Crystal  Space group  System  Theory  Result
rhombohedral ordered Sn$_{0.5}$Ge$_{0.25}$Si$_{0.25}$  R3m, No. 160  -  MS1  formation energy per atom 0.16 eV atom⁻¹
monoclinic Ba$_{2}$CaNbO$_{6}$  C2/m, No. 12  uniaxially strained by -3% along [100]  GGA-PBEsol  density of electronic states g(E) within roughly 0.2 eV on either side of the Fermi level 0.966 states/eV per atom; strain energy 6.044 meV atom⁻¹; uniaxial stress (tension positive) -4.381 GPa